Computed values

| Formula | System | Method | Remark | Result |
|---|---|---|---|---|
| V_O+F near the SiO2/Si0.75Ge0.25(001) interface, with the Si0.75Ge0.25 strained to Si | at a depth of 5.6 Å in amorphous SiO2 from interface 1 | HISS | one site in one model; one charge is only metastable; the same calculation in HSE06 missed its lab check | (0/-1) charge transition level above the VBM of Si0.75Ge0.25 1.35 eV |
| V_Si near the interface of HfO2/SiO2 on Si0.75Ge0.25(001) strained to Si | 1.6 Å into Si0.75Ge0.25 from interface 4, lower (001) face of Si0.75Ge0.25 against SiO2, site bonded to 4 Si | HISS | one site in one model; one charge is only metastable; includes a wider rearrangement of the stack; the same calculation in HSE06 missed its lab check | (-1/-2) charge transition level above the VBM of Si0.75Ge0.25 1.26 eV |
| N on Si's site near the interface of pseudomorphic Si0.75Ge0.25 on Si(001) | 0.3 Å into the Si0.75Ge0.25 from interface 1 | TASK | one site in one model; the same calculation in HSE06 missed its lab check | (0/-1) charge transition level above the VBM of Si0.75Ge0.25 0.47 eV |